formula; symmetry; theory; result
La8Co3Ir; Cm; r2SCAN; "states at the Fermi level per eV per atom of its element (La 5d) 0.71; states at the Fermi level per eV per atom of its element (La 4f) 0.067; states at the Fermi level per eV per atom of its element (Co 3d) 0.23; states at the Fermi level per eV per atom of its element (Ir 5d) 0.10"
H4 Ti1 V1; P4/mmm; r2SCAN; "states at the Fermi level per eV per atom of its element (Ti 3d) 0.81; states at the Fermi level per eV per atom of its element (V 3d) 0.70; states at the Fermi level per eV per atom of its element (H 1s) 0.002"